Calculated properties

According to PBE+rVV10L, Ta4CN [#149] (remark: doubtful: it includes the strain energy of another functional's geometry) has a ΔE vs. P31m order of -15.65 meV atom⁻¹.